Simulation summary

crystal  case  method  remark  integrated s spin density within the atom's PAW sphere [electrons]  spin-up minus spin-down p occupancy of the atom's PAW sphere [electrons]  on-site d spin population (PAW sphere) [electrons]
a-InGaZnO4 (low density, 5.53 g/cc)  In atom (neighbours O at 2.04, 2.04, 2.07, 2.25 and 2.33 Å; nearest metal In at 3.08 Å; 3.67 Å from the defect) at an O vacancy (charge +1; the missing O was bonded to 2 In and 1 Ga; nearest metals Ga at 1.3 Å, In at 1.9 Å, In at 2.7 Å, Ga at 3.3 Å and Zn at 3.6 Å)  LAK on r2SCAN geometries  a learned potential made the glass; this form is never the stable one in HSE06  0.005  0.003  0.001